Computed values

formula & space group & system & method & remark & result \\
\hline
tetragonal CaCo$_{2}$BP & I4mm & Pd atom occupying a Co lattice site, 1 of 10 replaced & GGA-PBEsol & - & D(E) averaged from about 0.4 eV below to about 0.4 eV above E$_{F}$ 0.457 states/eV per atom \\
C54 TiSi$_{2}$ & - & Li atom occupying a Ti lattice site, x_Li = 12.5% & GGA-PBEsol & - & D(E) averaged from about 0.4 eV below to about 0.4 eV above E$_{F}$ 0.393 states/eV per atom \\
Hf4 S1 Se1 Te6 & Pm, #6 & - & rVV10 & - & D(E) averaged from about 0.4 eV below to about 0.4 eV above E$_{F}$ 0.382 states/eV per atom; G$_{H}$ 15.84 GPa; E$_{Hill}$ 41.13 GPa; ν$_{H}$ 0.298 \\
orthorhombic Ti$_{3}$GeN & Cmcm & - & GGA-PBEsol & - & D(E) averaged from about 0.4 eV below to about 0.4 eV above E$_{F}$ 0.544 states/eV per atom \\
Nb5Si4 & P63/mcm & Ge substituting for Si (8-fold site), 1 in 16 & r²SCAN & - & D(E) averaged from about 0.4 eV below to about 0.4 eV above E$_{F}$ 0.507 states/eV per atom \\
hexagonal Ta$_{2}$NbMoSe$_{8}$ & P$\bar{6}$m2 & Bi atom occupying a Ta lattice site, x_Bi = 25% & r²SCAN & - & D(E) averaged from about 0.4 eV below to about 0.4 eV above E$_{F}$ 0.509 states/eV per atom \\
tetragonal Fe$_{4}$Pt$_{2}$Ni & I4mm & - & r2SCAN-L & - & D(E) averaged from about 0.4 eV below to about 0.4 eV above E$_{F}$ 0.875 states/eV per atom; near-E$_{F}$ spin polarization -21.39 %; highest spin magnetic moment among all atomic sites 2.842 μ_B \\
monoclinic Ti$_{4}$MoBi & C2/m & Sb atom occupying a Bi lattice site, 1 of 6 replaced & HSE & - & D(E) averaged from about 0.4 eV below to about 0.4 eV above E$_{F}$ 0.475 states/eV per atom \\
NbMoS$_{4}$ & - & Al atom occupying a Mo lattice site in a sheet, biaxial strain ε$_{∥}$ = +4%, Al doping level 16.7% & GFN1-xTB (tight binding) & - & D(E) averaged from about 0.4 eV below to about 0.4 eV above E$_{F}$ 0.837 states/eV per atom \\
tetragonal BaMgCu & P4/nmm & - & WC & doubtful: it relaxed to a cell whose proportions differ from the given one's by over 8% & D(E) averaged from about 0.4 eV below to about 0.4 eV above E$_{F}$ 0.711 states/eV per atom \\
monoclinic Ca$_{2}$PtGe$_{2}$ & C2/m & Sb atom occupying a Ge lattice site (4-fold site), 1 of 12 replaced & r²SCAN & - & D(E) averaged from about 0.4 eV below to about 0.4 eV above E$_{F}$ 0.373 states/eV per atom \\
monoclinic Ti$_{2}$WCu$_{4}$Al & P2$_{1}$/m & - & OFR2 & - & D(E) averaged from about 0.4 eV below to about 0.4 eV above E$_{F}$ 0.651 states/eV per atom \\
tetragonal Y$_{4}$SiSe$_{3}$ & I4/mmm & - & GGA-PBEsol & - & D(E) averaged from about 0.4 eV below to about 0.4 eV above E$_{F}$ 0.342 states/eV per atom \\
tetragonal CaLa$_{6}$Te$_{8}$ & I4/mmm & neutral native Ca interstitial, supercell of 30 atoms & mBEEF & - & D(E) averaged from about 0.4 eV below to about 0.4 eV above E$_{F}$ 0.588 states/eV per atom \\
Zr$_{2}$VSe$_{6}$ & - & neutral antisite Zr on the vanadium sublattice in a sheet, supercell of 36 atoms & r2SCAN+D3(BJ)-ATM & - & D(E) averaged from about 0.4 eV below to about 0.4 eV above E$_{F}$ 0.259 states/eV per atom; near-E$_{F}$ spin polarization 73.59 %; total spin magnetic moment of the cell 3.412 μ_B; highest spin magnetic moment among all atomic sites 1.358 μ_B \\
Ti6Ru7Al16 & Fm-3m & neutral Ru vacancy (site 2 of 2), 29-atom cell & r²SCAN & - & D(E) averaged from about 0.4 eV below to about 0.4 eV above E$_{F}$ 0.652 states/eV per atom \\
cubic Au$_{4}$In$_{7}$Bi & P$\bar{4}$3m & - & PBEsol+SOC & - & D(E) averaged from about 0.4 eV below to about 0.4 eV above E$_{F}$ 0.350 states/eV per atom \\
SnSi15 & P3m1 & neutral Si vacancy (site 9 of 15), 64-atom cell & r²SCAN & - & D(E) averaged from about 0.4 eV below to about 0.4 eV above E$_{F}$ 0.088 states/eV per atom \\
monoclinic Mo$_{3}$Re$_{2}$S$_{10}$ & Cm & neutral Mo vacancy (site 1 of 3), supercell of 30 atoms & HSEsol+SOC & doubtful: the average over energy may be far from the value at the Fermi level itself, and can even change the other way & D(E) averaged from about 0.4 eV below to about 0.4 eV above E$_{F}$ 0.159 states/eV per atom \\
tetragonal NiMn$_{2}$Te$_{4}$ & I4$_{1}$/amd & Al atom occupying a Ni lattice site, 1 of 4 replaced & r²SCAN & doubtful & D(E) averaged from about 0.4 eV below to about 0.4 eV above E$_{F}$ 0.427 states/eV per atom; near-E$_{F}$ spin polarization 74.18 %; total spin magnetic moment of the cell 27.35 μ_B; highest spin magnetic moment among all atomic sites 4.146 μ_B \\
hexagonal Zr$_{2}$Cr$_{3}$Si & P6$_{3}$/mmc & neutral Zr vacancy, supercell of 36 atoms & GGA-PBEsol & - & D(E) averaged from about 0.4 eV below to about 0.4 eV above E$_{F}$ 0.899 states/eV per atom \\
tetragonal PtPdCuSn & I$\bar{4}$m2 & - & HSE12s & - & D(E) averaged from about 0.4 eV below to about 0.4 eV above E$_{F}$ 0.311 states/eV per atom \\
Sr2PtZn & Amm2 & Ga substituting for Zn, 1 in 6 & r²SCAN & - & D(E) averaged from about 0.4 eV below to about 0.4 eV above E$_{F}$ 0.556 states/eV per atom \\
tetragonal BaGa$_{3}$Al$_{4}$ & P4/mmm & neutral H interstitial defect, supercell of 32 atoms & BEEF-vdW & - & D(E) averaged from about 0.4 eV below to about 0.4 eV above E$_{F}$ 0.247 states/eV per atom \\
monoclinic BaCaRh$_{4}$In$_{2}$ & P2/m & - & mBEEF & - & D(E) averaged from about 0.4 eV below to about 0.4 eV above E$_{F}$ 0.709 states/eV per atom \\
GeP & R-3m & - & r2SCAN+D3(BJ) & - & D(E) averaged from about 0.4 eV below to about 0.4 eV above E$_{F}$ 0.046 states/eV per atom \\
rhombohedral Sc$_{5}$Hf$_{3}$N$_{8}$ & R$\bar{3}$m & P atom occupying a N lattice site (next to 3 Hf and 3 Sc), 1 of 16 replaced & r²SCAN & - & D(E) averaged from about 0.4 eV below to about 0.4 eV above E$_{F}$ 0.193 states/eV per atom \\
tetragonal YNiAl$_{5}$ & P4/mmm & - & HSE & - & D(E) averaged from about 0.4 eV below to about 0.4 eV above E$_{F}$ 0.268 states/eV per atom \\
orthorhombic TiSi & Cmcm & neutral O interstitial defect, supercell of 24 atoms & HSE & - & D(E) averaged from about 0.4 eV below to about 0.4 eV above E$_{F}$ 0.351 states/eV per atom \\
hexagonal SrAs & P$\bar{6}$m2 & Pb atom occupying an As lattice site, x_Pb = 12.5% & GGA-PBEsol & - & D(E) averaged from about 0.4 eV below to about 0.4 eV above E$_{F}$ 0.351 states/eV per atom \\
tetragonal Co$_{2}$NiAl & P4/mmm & - & AM05 & - & D(E) averaged from about 0.4 eV below to about 0.4 eV above E$_{F}$ 1.240 states/eV per atom; near-E$_{F}$ spin polarization -58.20 %; highest spin magnetic moment among all atomic sites 1.226 μ_B \\
orthorhombic Ca$_{2}$Au$_{3}$Zn$_{4}$Al & C222 & Ag atom occupying a Zn lattice site (site 1 of 3), 1 of 12 replaced & optPBE-vdW & - & D(E) averaged from about 0.4 eV below to about 0.4 eV above E$_{F}$ 0.429 states/eV per atom \\